First-principles data

According to HSE06 on r2SCAN geometries, an In atom (bonded to 5 O; 3.88 Å from the defect) at an O vacancy holding one H (charge +1; as H on metal; the missing O was bonded to 2 In, 1 Ga and 1 Zn; nearest metals Zn at 2.1 Å, Ga at 2.2 Å, In at 2.6 Å, In at 2.7 Å and Ga at 3.3 Å) in low-density a-InGaZnO<sub>4</sub> model with ρ = 4.75 g·cm⁻³ (remark: such values missed their lab check, which had only other elements; a learned potential made the glass; the sign means little, as η is near 1) has a ¹¹⁵In quadrupolar coupling constant C_Q of -197 MHz.